Calculated properties

[rev-vdW-DF2] Sc_Si in C54-TiSi2(131) (Si/Ti termination, site depth 0.5 Å), off-site relaxation of Sc, indices for a cell with a < b < c (remark: a host atom moved far off its site): z(Sc) − z(top atoms of clean surface) = -0.02 Å, off-center displacement of Sc = 0.90 Å, nearest Sc–Si separation = 2.71 Å, nearest Sc–Ti separation = 2.83 Å, Sc Bader charge = 1.29 e, maximum displacement of the host atoms = 1.22 Å